Compound  Space group  Theory  Result  observed
4H-SiC  P63mc  Boltzmann equation in r²SCAN  share of the lattice thermal conductivity that is tunnelling between modes in r2SCAN at 300 K 0.00 %; ratio of the best direction's lattice thermal conductivity to the worst's at 300 K by the Boltzmann equation in r2SCAN 1.26; lattice thermal conductivity in its worst direction at 300 K by the Boltzmann equation in r2SCAN 341.58 W/(m K); mean width of the phonons, as a share of their frequency, in r2SCAN at 300 K 0.1 %; mean lattice thermal conductivity at 300 K by the Boltzmann equation in r2SCAN 400.20 W/(m K)  thermal conductivity = 4.9 W/(cm K) (4H, 300 K)
R-Nb2O5  -  Boltzmann equation in r²SCAN  share of the lattice thermal conductivity that is tunnelling between modes in r2SCAN at 300 K 4.00 %; ratio of the best direction's lattice thermal conductivity to the worst's at 300 K by the Boltzmann equation in r2SCAN 1.52; lattice thermal conductivity in its worst direction at 300 K by the Boltzmann equation in r2SCAN 6.99 W/(m K); mean width of the phonons, as a share of their frequency, in r2SCAN at 300 K 2.6 %; mean lattice thermal conductivity at 300 K by the Boltzmann equation in r2SCAN 9.37 W/(m K)  Nb2O5 (amorphous): thermal conductivity = 1.1 W/(m K) (film, 298 K, after heating to 500 C, picosecond thermoreflectance)
monoclinic Sr3MoO6  P2_1/c  Boltzmann equation in r²SCAN  share of the lattice thermal conductivity that is tunnelling between modes in r2SCAN at 300 K 68 %; ratio of the best direction's lattice thermal conductivity to the worst's at 300 K by the Boltzmann equation in r2SCAN 1.20; mean width of the phonons, as a share of their frequency, in r2SCAN at 300 K 6.6 %  -